TaW₂MoN₄ (P6̄m2, hexagonal), substitutional carbon impurity at the nitrogen site (next to 3 Mo and 3 W), on 1 of 16 sublattice sites
functional: HSE06
remark: doubtful: it includes the strain energy of another functional's geometry
energy of substitution: -0.06 eV

Pb₃Sn₃Te₂Se₄ (Cm, monoclinic)
functional: MACE-MPA-0 (machine-learned potential)
vt (polycrystal): 1.410 km/s
Debye temperature ΘD from the average sound velocity: 149.2 K

Ba2AgAuSb2 (P-6m2)
functional: OFR2
density of electronic states g(E) within roughly 0.4 eV on either side of the Fermi level: 0.106 states/eV per atom

MgPbBr4 (P2/m)
functional: MACE-MPA-0+D3(BJ) (machine-learned potential)
lowest optical phonon frequency at Γ (imaginary shown as negative): 43.11 cm^-1

Fe₄Ir₇Ni (P3̄m1, trigonal)
functional: PET-OMat-S (machine-learned potential)
elastic constant C44: 136.9 GPa
Poisson's ratio (Voigt–Reuss–Hill average): 0.113

TiSiO₄ (P6₃mc, hexagonal), neutral copper interstitial, simulation box of 36 atoms
functional: PBEsol
net spin magnetization integrated over the cell: 0.998 Bohr magnetons
maximum site-projected spin moment: 0.286 Bohr magnetons

AuGaS₂ (R3̄m, rhombohedral), (112̄0)-oriented surface, 5.4 Å slab
functional: HSE06
remark: doubtful: the cell's symmetry or starting geometry may have kept it from a lower structure
VBM depth below vacuum: 6.53 eV

LiCaCoH₆ (F4̄3m, cubic), (110)-oriented surface, 9.4 Å slab
functional: LDA
remark: doubtful: it includes the strain energy of another functional's geometry
surface energy σ: 0.70 J/m^2

Pb2O3, (001) film, about 9 Å thick, with Si for the outermost Pb
functional: HISS
VBM depth below vacuum: 6.27 eV

Ta₄FeCo (I422, tetragonal), neutral hydrogen interstitial, simulation box of 24 atoms
functional: HISS
density of electronic states g(E) within roughly 0.4 eV on either side of the Fermi level: 0.602 states/eV per atom

SrNi₂Zn₃ (Cmcm, orthorhombic)
functional: PBEsol
E_f: -0.26 eV/atom

TiSSe, substitutional arsenic impurity at the sulfur site in a sheet, on 1 of 12 sublattice sites
functional: r2SCAN
WF: 5.92 eV

Hf₃Zr₂Se₁₀ (C2/m, monoclinic), 2D sheet, layer number N = 1
functional: HSE06+D3
VBM depth below vacuum: 6.12 eV

CrPd9Ag2 (P4/mmm)
functional: PBEsol
remark: not the ground state
density of electronic states g(E) within roughly 0.4 eV on either side of the Fermi level: 1.135 states/eV per atom
spin polarisation in the vicinity of the Fermi level: 23.20 %
maximum site-projected spin moment: 2.682 Bohr magnetons

CaLaCo4Ge4 (P4/mmm), Zr substituting for La, 1 in 4
functional: PBEsol
energy of substitution: 0.67 eV

Mg₄Au₂In (R3̄m, rhombohedral), (101̄1)-oriented surface, 4.0 Å slab
functional: rev-vdW-DF2
remark: doubtful
density of electronic states g(E) within roughly 0.2 eV on either side of the Fermi level: 0.480 states/eV per atom

Ti₃IrRhIn₃ (P6̄, hexagonal), neutral rhodium antisite on the indium site, vs. pure elements, 24 atoms/cell
functional: PBEsol
E_f: -0.26 eV

CaAu2AgAl2 (P-3m1)
functional: rMS-RPBEl
remark: doubtful: it includes the strain energy of another functional's geometry
E_f: -0.58 eV/atom

Nb3IrPt2 (P4/mmm), (101) surface, 10.9 Å film
functional: BLYP
density of electronic states g(E) within roughly 0.2 eV on either side of the Fermi level: 0.918 states/eV per atom

LiSrHTa₂O₇ (Ama2, orthorhombic), substitutional ruthenium impurity at the tantalum site (6-fold site), doped with 12.5% ruthenium
functional: PBEsol
net spin magnetization integrated over the cell: 3 Bohr magnetons

Au (Im3̄m, cubic), substitutional arsenic dopant, on 1 of 32 sublattice sites
functional: BEEF-vdW
remark: doubtful: it includes the strain energy of another functional's geometry
energy of substitution: 0.76 eV

Ag₂CuAl₄ (Imm2, orthorhombic), neutral aluminum-site vacancy (next to 2 Ag and 10 Al), simulation box of 35 atoms
functional: r2SCAN
average nearest-neighbor outward relaxation at the defect site: -0.051 Å
displacement d_max of the most displaced host atom: 0.077 Å

KZrTe2, (11-20) film, about 8 Å thick (on the ordered crystal's own axes), with Cs for the outermost K
functional: PBEsol
density of electronic states g(E) within roughly 0.2 eV on either side of the Fermi level: 0.578 states/eV per atom

TaNi (P4/nmm, tetragonal), substitutional molybdenum impurity at the tantalum site, on 1 of 16 sublattice sites
functional: r2SCAN+SOC
remark: doubtful: it includes the strain energy of another functional's geometry
energy of substitution: 0.77 eV

BaCuSn (C2/m, monoclinic), (010)-oriented surface, 8.7 Å slab
functional: LDA
surface energy σ: 1.08 J/m^2

Cu₄O₃ (I4₁/amd, tetragonal), substitutional molybdenum impurity at the copper site (2-fold site), on 1 of 16 sublattice sites
functional: r2SCAN
remark: doubtful: the cells may be in different spin or electronic states, so their differences needn't come from the stated change
spin polarisation in the vicinity of the Fermi level: -20.02 %
net spin magnetization integrated over the cell: 8.922 Bohr magnetons

Tl2S2Te (Cmc21)
functional: PBEsol
remark: without LO-TO splitting
ω_max(Γ): 286 cm^-1

SnSSe (C2/m)
functional: HSE06+D3
average interlayer spacing: 6.259 Å

Sc₂Se₃ (P3̄m1, trigonal), 2D sheet, 2L
functional: LDA
VBM depth below vacuum: 6.44 eV

Sr₂Ca (I4/mmm, tetragonal), (110)-oriented surface, 14.5 Å slab
functional: r2SCAN
mean distance to the closest neighbouring atom: 4.022 Å
slab thickness between the outermost nuclei: 11.97 Å
shortest interatomic contact: 3.941 Å

Ti₂Pd₂GaBi (I4̄2d, tetragonal), (110)-oriented surface, 8.6 Å slab
functional: TASK
VBM depth below vacuum: 3.70 eV

Sr₂P (R3̄m, rhombohedral), (112̄0)-oriented surface, 8.9 Å slab
functional: HISS
VBM depth below vacuum: 2.52 eV